DFT results

formula, symmetry, functional, volume [Å³/atom]
GaAlO3, Cmcm, SevenNet-0 (machine-learned potential), 9.0